Simulation summary

compound	functional	energy from the start [eV]
Si: the Si(001) surface with 1 Hf, 1 N and 1 H added, and 1 Si removed, structure 9f955c	PBEsol	-0.48